We ran MACE-MPA-0 (machine-learned potential) on ordered Cd<sub>0.5</sub>Zn<sub>0.5</sub>Sn<sub>0.5</sub>Ge<sub>0.5</sub>O<sub>3</sub> (space group R3, #146) (remark: doubtful: the cell and its end members may not have kept one structure) and found that its ΔH<sub>mix</sub> relative to CdZnSn<sub>2</sub>O<sub>6</sub> (R3) and CdZnGe<sub>2</sub>O<sub>6</sub> (R3) is 7.808 meV per atom.